Relaxed structures from a DFT study of B on Al's site at the As core of the 30° Shockley partial in AlAs (F-43m)

They can include metastable forms and reference structures, such as a clean host or a free molecule. Learned potentials proposed many of the starting structures, and made any amorphous part.

The defect in the dipole's cell (Al287As288B), relaxed in r2SCAN:
576
Lattice="21.4726 -19.6914 0.9582 20.3661 19.6914 -0.876 0 0 16.0645" pbc="T T T"
As 12.515 9.41 -0.371
Al 14.851 10.226 -0.251
Al 28.77 10.242 -0.321
As 17.221 6.147 -0.199
As 24.187 6.132 -0.176
Al 26.499 6.948 -0.234
Al 19.546 6.957 -0.171
As 19.517 9.413 -0.186
As 26.467 9.407 -0.239
Al 21.838 10.228 -0.184
As 14.878 12.69 -0.227
Al 17.211 13.509 -0.154
Al 24.156 13.505 -0.185
As 21.945 2.856 -0.089
Al 17.302 3.697 -0.126
Al 24.257 3.674 -0.118
As 21.841 12.687 -0.15
As 17.279 15.969 -0.066
As 24.185 15.965 -0.113
Al 22.061 0.4 0.032
Al 19.612 16.806 -0.046
Al 26.907 -2.865 0.226
Al 12.982 -2.837 0.224
As 29.343 -6.96 0.387
Al 10.746 -6.296 0.447
As 10.78 -3.881 0.431
As 31.692 -3.601 0.372
Al 31.671 -6.086 0.477
As 8.405 -7.004 0.583
Al 6.117 -2.888 0.691
Al 34.048 -2.821 0.827
As 6.216 -0.415 0.782
Al 3.958 0.442 0.923
As 41.286 -0.422 1.06
Al 38.984 0.412 1.126
As 34.213 -0.376 1.224
As 4.251 2.886 1.203
Al 6.609 3.685 1.273
As 6.661 6.145 1.376
Al 34.546 3.75 1.475
As 34.585 6.2 1.51
As 9.634 -0.582 1.634
As 32.238 3.02 1.633
Al 9.014 6.913 1.555
Al 11.349 10.261 1.613
As 11.457 2.842 1.71
As 13.714 6.149 1.722
Al 29.954 7.011 1.654
As 29.938 9.459 1.67
Al 13.778 3.694 1.808
Al 27.724 3.681 1.827
As 20.708 6.134 1.845
As 27.663 6.144 1.768
Al 23.026 6.949 1.832
Al 16.046 6.961 1.797
As 16.026 9.42 1.771
As 22.996 9.408 1.82
Al 18.355 10.233 1.821
Al 25.311 10.223 1.778
As 25.305 12.682 1.807
As 30.078 -0.432 1.919
As 18.459 2.864 1.903
As 25.419 2.857 1.895
Al 20.778 3.677 1.909
As 18.37 12.693 1.855
Al 20.693 13.513 1.869
Al 23.071 16.807 1.924
As 23.247 -0.422 2.042
Al 11.803 0.429 2
Al 18.57 0.41 2.043
Al 25.557 0.399 2.006
As 20.75 15.974 1.953
As 16.247 -0.407 2.075
As 18.763 -16.814 2.207
Al 21.079 -15.986 2.169
As 21.144 -13.525 2.248
As 21.073 -3.689 2.183
Al 16.418 -2.861 2.202
Al 23.393 -2.876 2.186
Al 16.526 -12.685 2.307
Al 23.467 -12.707 2.257
As 16.528 -10.228 2.332
As 23.491 -10.246 2.285
Al 18.842 -9.417 2.287
Al 25.819 -9.433 2.33
As 18.818 -6.959 2.27
As 25.811 -6.972 2.301
Al 14.165 -6.127 2.331
Al 21.136 -6.147 2.253
As 14.106 -3.654 2.266
As 28.097 -3.694 2.275
Al 9.572 -2.977 2.344
Al 30.421 -2.834 2.308
Al 32.212 0.667 2.301
Al 28.141 -6.153 2.371
As 30.503 -10.295 2.47
Al 11.892 -9.441 2.457
As 11.875 -6.989 2.483
As 32.841 -6.951 2.516
Al 7.246 -6.192 2.601
As 7.267 -3.737 2.65
Al 35.185 -6.16 2.729
Al 7.541 0.422 2.688
As 35.242 -3.699 2.815
Al 37.596 -2.885 2.907
As 2.876 -0.419 2.945
Al 0.575 0.418 3.02
As 37.822 -0.43 3.111
Al 35.52 0.374 3.213
As 7.834 2.826 3.267
As 35.668 2.857 3.443
Al 33.431 7.001 3.536
Al 10.196 3.599 3.642
As 10.188 6.079 3.609
As 12.516 9.419 3.648
Al 31.143 3.824 3.674
As 31.102 6.259 3.659
Al 12.516 6.945 3.707
Al 28.779 10.25 3.692
As 28.887 2.858 3.824
As 17.215 6.138 3.82
As 24.191 6.135 3.838
Al 19.541 6.952 3.848
Al 26.502 6.958 3.78
As 19.518 9.411 3.831
As 26.472 9.417 3.776
Al 14.851 10.237 3.768
Al 21.84 10.229 3.833
As 14.871 12.702 3.792
Al 24.168 13.513 3.832
As 14.948 2.865 3.853
As 21.946 2.857 3.926
Al 17.279 3.681 3.894
Al 24.255 3.676 3.896
As 21.85 12.691 3.866
Al 17.205 13.513 3.865
As 24.226 15.978 3.904
As 19.765 -0.415 4.048
As 26.684 -0.425 4.049
Al 22.073 0.401 4.033
Al 28.99 0.379 3.964
As 17.263 15.973 3.958
Al 19.595 16.806 3.972
Al 15.071 0.416 4.08
As 22.232 -16.811 4.169
Al 17.603 -15.991 4.229
Al 24.562 -15.985 4.177
As 17.589 -3.686 4.209
As 24.571 -3.698 4.217
Al 19.899 -2.87 4.179
As 12.735 -0.412 4.172
As 17.668 -13.524 4.301
As 24.632 -13.525 4.266
Al 19.983 -12.703 4.263
Al 26.966 -12.71 4.333
As 19.999 -10.24 4.293
Al 15.367 -9.409 4.345
Al 22.321 -9.426 4.29
As 22.303 -6.966 4.27
As 15.338 -6.949 4.329
Al 24.629 -6.155 4.295
Al 17.651 -6.143 4.276
Al 12.95 -2.864 4.288
Al 26.896 -2.873 4.251
As 13.066 -10.246 4.434
As 26.999 -10.246 4.35
As 29.348 -6.956 4.402
As 31.708 -3.592 4.383
Al 29.337 -9.435 4.455
Al 10.683 -6.13 4.472
Al 31.677 -6.082 4.491
As 10.635 -3.633 4.467
As 8.393 -6.986 4.598
Al 6.182 -2.891 4.705
Al 34.087 -2.851 4.829
As 6.466 -0.426 4.781
Al 4.116 0.412 4.926
Al 32.283 0.666 4.89
As 41.227 -0.421 5.081
Al 38.927 0.414 5.158
As 4.275 2.868 5.213
As 34.424 -0.443 5.257
Al 6.622 3.674 5.273
As 6.669 6.138 5.383
Al 34.569 3.756 5.474
As 34.593 6.206 5.526
Al 9.008 6.935 5.58
Al 11.349 10.267 5.632
As 11.402 2.793 5.739
As 32.281 2.999 5.653
As 13.697 6.124 5.742
Al 29.948 7.017 5.683
As 29.934 9.462 5.69
Al 13.743 3.66 5.831
Al 27.713 3.684 5.816
As 27.657 6.146 5.781
Al 16.032 6.948 5.813
Al 23.026 6.945 5.847
As 16.02 9.41 5.784
As 22.992 9.403 5.837
Al 18.35 10.226 5.836
Al 25.306 10.214 5.795
As 25.294 12.669 5.83
As 18.46 2.863 5.917
As 25.409 2.856 5.908
Al 20.778 3.676 5.924
As 20.709 6.133 5.862
As 18.368 12.687 5.867
Al 20.692 13.51 5.881
Al 23.068 16.81 5.926
As 30.276 -0.366 5.961
Al 18.606 0.409 6.044
Al 25.517 0.398 6.035
As 20.749 15.971 5.959
As 16.304 -0.415 6.066
As 23.213 -0.425 6.068
As 18.751 -16.814 6.223
Al 21.07 -15.985 6.185
As 21.063 -3.688 6.204
Al 16.427 -2.87 6.21
Al 23.383 -2.878 6.205
As 21.142 -13.523 6.263
Al 16.529 -12.675 6.322
Al 23.465 -12.701 6.273
As 23.494 -10.24 6.3
Al 18.84 -9.412 6.305
Al 25.824 -9.427 6.349
As 18.81 -6.954 6.29
As 25.821 -6.964 6.317
Al 14.176 -6.155 6.346
Al 21.13 -6.146 6.271
As 14.126 -3.697 6.282
As 28.124 -3.675 6.287
Al 30.452 -2.798 6.321
Al 11.66 0.394 6.294
As 16.524 -10.215 6.351
Al 11.89 -9.449 6.439
As 11.876 -7 6.426
Al 28.154 -6.142 6.388
As 30.501 -10.281 6.492
As 32.839 -6.946 6.535
Al 7.234 -6.215 6.631
Al 9.536 -3.006 6.612
As 7.232 -3.769 6.708
Al 35.182 -6.156 6.757
As 35.23 -3.695 6.857
Al 37.583 -2.877 6.936
As 2.881 -0.414 6.901
Al 7.374 0.439 6.942
Al 0.58 0.42 6.992
As 37.775 -0.418 7.168
As 9.543 -0.606 7.258
Al 35.472 0.434 7.301
As 7.785 2.856 7.308
As 35.667 2.894 7.47
Al 33.425 7.006 7.549
As 10.177 6.081 7.63
Al 10.166 3.604 7.67
Al 31.121 3.76 7.665
As 31.111 6.212 7.665
Al 12.509 6.941 7.725
As 12.514 9.416 7.665
Al 28.767 10.234 7.713
As 28.854 2.882 7.83
As 17.215 6.142 7.835
Al 26.497 6.943 7.799
As 19.513 9.409 7.848
As 26.463 9.401 7.794
Al 14.851 10.229 7.784
Al 21.834 10.222 7.849
As 14.878 12.693 7.807
Al 24.147 13.497 7.849
Al 29.025 0.431 7.912
As 14.962 2.859 7.865
As 21.941 2.854 7.945
Al 17.281 3.688 7.905
Al 24.254 3.671 7.915
As 24.184 6.129 7.857
Al 19.541 6.951 7.863
As 21.834 12.681 7.883
Al 17.211 13.51 7.879
As 24.17 15.956 7.923
As 26.722 -0.416 8.031
As 17.278 15.97 7.967
Al 19.611 16.807 7.986
As 19.733 -0.413 8.092
Al 15.221 0.416 8.095
Al 22.05 0.397 8.067
As 22.235 -16.811 8.177
Al 24.567 -15.986 8.184
As 17.573 -3.68 8.238
As 24.579 -3.692 8.228
Al 19.887 -2.868 8.201
As 12.972 -0.447 8.226
Al 17.609 -15.984 8.251
As 17.67 -13.519 8.315
As 24.634 -13.526 8.275
Al 19.985 -12.701 8.28
Al 26.971 -12.724 8.347
As 20.002 -10.239 8.306
Al 22.323 -9.424 8.305
As 22.308 -6.964 8.283
Al 24.633 -6.151 8.308
Al 17.64 -6.139 8.298
Al 13.007 -2.911 8.319
Al 26.906 -2.866 8.257
As 26.999 -10.256 8.367
As 13.046 -10.228 8.448
Al 15.357 -9.407 8.37
As 29.345 -6.964 8.424
As 15.323 -6.944 8.367
As 31.693 -3.602 8.405
Al 29.336 -9.443 8.483
Al 10.74 -6.309 8.484
Al 31.672 -6.088 8.512
As 10.775 -3.899 8.48
As 8.398 -7.015 8.616
Al 6.1 -2.903 8.728
Al 34.049 -2.821 8.859
As 6.148 -0.43 8.859
Al 3.912 0.443 8.977
As 41.287 -0.421 9.09
Al 38.984 0.412 9.157
As 4.243 2.884 9.241
As 34.215 -0.376 9.255
Al 6.605 3.679 9.313
As 6.659 6.138 9.417
Al 34.546 3.75 9.506
As 34.584 6.2 9.54
Al 9.012 6.897 9.623
As 11.438 2.805 9.739
As 32.238 3.02 9.665
Al 29.954 7.007 9.686
As 29.937 9.454 9.703
Al 11.347 10.254 9.654
As 9.587 -0.623 9.791
Al 13.758 3.673 9.84
As 13.703 6.132 9.756
As 27.662 6.142 9.8
Al 16.035 6.951 9.83
As 16.021 9.411 9.804
Al 25.305 10.215 9.811
As 25.296 12.671 9.84
As 18.45 2.86 9.934
As 25.419 2.856 9.927
Al 20.771 3.673 9.941
Al 27.723 3.68 9.859
As 20.703 6.13 9.879
Al 23.022 6.944 9.865
As 22.99 9.402 9.854
Al 18.349 10.227 9.854
As 18.365 12.688 9.889
Al 20.688 13.509 9.903
As 30.079 -0.432 9.95
Al 25.558 0.398 10.036
As 20.743 15.97 9.988
Al 23.062 16.804 9.961
As 23.249 -0.423 10.071
Al 18.575 0.408 10.106
As 18.762 -16.814 10.237
Al 21.078 -15.986 10.2
As 21.074 -3.691 10.213
Al 23.393 -2.877 10.217
As 16.255 -0.406 10.178
Al 11.756 0.401 10.193
As 21.144 -13.525 10.278
Al 16.525 -12.685 10.337
Al 23.467 -12.708 10.288
As 23.49 -10.246 10.316
Al 18.842 -9.418 10.317
As 18.817 -6.96 10.299
As 25.81 -6.973 10.332
Al 21.135 -6.148 10.283
As 28.097 -3.694 10.306
Al 16.421 -2.86 10.252
Al 30.421 -2.834 10.34
Al 32.213 0.666 10.332
As 16.527 -10.227 10.361
Al 25.819 -9.434 10.362
Al 28.141 -6.153 10.404
Al 14.167 -6.135 10.393
As 14.112 -3.663 10.369
Al 9.557 -3.027 10.406
As 30.502 -10.307 10.52
Al 11.894 -9.454 10.488
As 11.879 -7.007 10.514
As 32.84 -6.955 10.552
Al 7.237 -6.21 10.636
As 7.248 -3.759 10.687
Al 35.184 -6.163 10.763
As 35.242 -3.7 10.848
Al 7.488 0.403 10.755
Al 37.596 -2.886 10.941
As 2.849 -0.423 10.998
As 37.823 -0.43 11.143
Al 0.556 0.419 11.061
Al 35.52 0.373 11.245
As 7.827 2.804 11.308
As 35.667 2.857 11.474
Al 33.432 6.996 11.569
Al 10.215 3.481 11.731
Al 31.144 3.822 11.706
As 10.194 5.997 11.67
As 31.102 6.257 11.692
Al 12.505 6.914 11.748
As 12.51 9.396 11.684
Al 28.776 10.243 11.727
Al 26.502 6.956 11.812
As 26.47 9.414 11.808
Al 14.843 10.224 11.802
As 14.867 12.692 11.826
As 14.934 2.85 11.886
As 28.888 2.857 11.856
Al 17.27 3.669 11.926
Al 24.256 3.676 11.927
As 17.206 6.126 11.852
As 24.191 6.134 11.87
Al 19.534 6.945 11.881
As 19.513 9.405 11.863
Al 21.836 10.225 11.866
As 21.848 12.687 11.899
Al 17.201 13.507 11.899
Al 24.165 13.509 11.866
As 24.223 15.974 11.938
Al 28.991 0.379 11.996
As 21.947 2.857 11.955
As 17.259 15.969 11.992
Al 19.59 16.803 12.007
As 19.79 -0.419 12.088
As 26.685 -0.424 12.079
Al 22.09 0.402 12.068
As 22.226 -16.81 12.203
Al 24.556 -15.983 12.213
As 17.602 -3.693 12.246
As 24.572 -3.698 12.248
Al 19.909 -2.874 12.214
Al 15.007 0.408 12.171
Al 17.602 -15.992 12.26
As 17.667 -13.525 12.33
As 24.628 -13.523 12.3
Al 19.982 -12.704 12.294
As 19.998 -10.242 12.323
Al 22.32 -9.427 12.321
As 22.303 -6.967 12.3
Al 24.629 -6.156 12.326
Al 17.658 -6.149 12.311
Al 26.896 -2.872 12.281
Al 26.962 -12.712 12.369
As 26.996 -10.246 12.384
Al 15.371 -9.422 12.381
As 15.348 -6.965 12.373
As 29.347 -6.956 12.436
As 31.707 -3.593 12.416
Al 12.925 -2.84 12.379
As 13.068 -10.253 12.467
Al 29.334 -9.435 12.494
Al 10.688 -6.168 12.505
Al 31.676 -6.082 12.524
As 10.644 -3.688 12.496
As 12.604 -0.368 12.465
As 8.39 -6.995 12.632
Al 6.178 -2.896 12.743
As 6.443 -0.434 12.837
Al 34.086 -2.852 12.862
Al 32.283 0.666 12.922
Al 4.102 0.414 12.969
As 41.218 -0.423 13.122
Al 38.921 0.414 13.195
As 4.273 2.87 13.246
As 34.425 -0.443 13.29
Al 6.621 3.671 13.305
As 6.666 6.135 13.416
Al 34.569 3.754 13.508
As 34.593 6.204 13.56
Al 9.012 6.915 13.611
As 32.281 2.998 13.685
Al 29.948 7.016 13.716
As 29.935 9.46 13.723
Al 11.347 10.26 13.663
Al 27.714 3.684 13.849
As 13.676 6.068 13.777
As 27.658 6.146 13.813
Al 16.014 6.92 13.845
As 16.011 9.388 13.816
Al 25.313 10.223 13.827
As 11.445 2.503 13.869
As 18.466 2.864 13.945
As 25.411 2.857 13.94
Al 13.723 3.587 13.881
As 20.712 6.135 13.893
Al 23.03 6.949 13.879
As 22.997 9.408 13.869
Al 18.342 10.216 13.868
As 18.365 12.679 13.9
As 25.307 12.682 13.861
Al 20.689 13.506 13.914
As 30.276 -0.366 13.993
Al 20.783 3.679 13.954
As 20.748 15.968 13.992
Al 23.068 16.808 13.959
As 16.328 -0.42 14.088
As 23.225 -0.425 14.102
Al 18.624 0.412 14.07
Al 25.525 0.399 14.069
Al 21.066 -15.984 14.219
As 21.072 -3.692 14.237
Al 16.435 -2.874 14.243
Al 23.39 -2.878 14.237
As 18.747 -16.814 14.256
As 21.138 -13.523 14.296
Al 23.461 -12.699 14.306
As 23.491 -10.239 14.333
Al 18.843 -9.418 14.337
As 18.818 -6.96 14.323
As 25.819 -6.962 14.348
Al 21.135 -6.149 14.304
As 14.139 -3.709 14.32
As 28.123 -3.672 14.319
B 11.662 0.367 14.336
Al 16.531 -12.682 14.355
As 16.529 -10.225 14.385
Al 25.821 -9.425 14.38
Al 14.181 -6.167 14.383
Al 28.152 -6.138 14.418
Al 30.451 -2.797 14.352
As 30.501 -10.295 14.523
Al 11.894 -9.458 14.475
As 11.882 -7.011 14.465
As 32.837 -6.951 14.566
Al 9.581 -2.977 14.608
Al 7.25 -6.193 14.664
As 7.266 -3.736 14.74
Al 35.18 -6.16 14.788
As 35.228 -3.698 14.89
As 2.877 -0.416 14.94
Al 7.478 0.451 14.93
Al 37.58 -2.878 14.969
Al 0.578 0.421 15.03
As 9.748 -0.525 15.08
As 37.772 -0.419 15.204
Al 35.469 0.434 15.335
As 7.804 2.867 15.336
As 35.666 2.893 15.504
As 10.192 6.045 15.642
Al 33.426 7.005 15.585
Al 10.2 3.555 15.696
Al 31.122 3.759 15.697
As 31.111 6.212 15.698
Al 12.511 6.934 15.751
Al 29.026 0.432 15.946
As 14.988 2.878 15.904
As 28.854 2.883 15.862
As 12.886 -0.333 15.984
As 19.749 -0.415 16.115
As 26.724 -0.415 16.067
Al 15.192 0.438 16.06
As 22.234 -16.81 16.209
Al 24.566 -15.985 16.216
Al 19.896 -2.87 16.231
Al 17.609 -15.985 16.286
As 24.631 -13.525 16.308
Al 19.984 -12.702 16.314
As 20.003 -10.24 16.341
Al 22.323 -9.424 16.339
As 22.309 -6.965 16.318
Al 24.634 -6.15 16.342
Al 17.648 -6.144 16.329
As 17.584 -3.686 16.266
As 24.581 -3.692 16.262
As 17.67 -13.521 16.351
Al 26.967 -12.721 16.376
As 26.997 -10.253 16.397
Al 15.361 -9.418 16.401
As 15.334 -6.958 16.394
As 13.048 -10.229 16.486
Al 29.334 -9.438 16.504
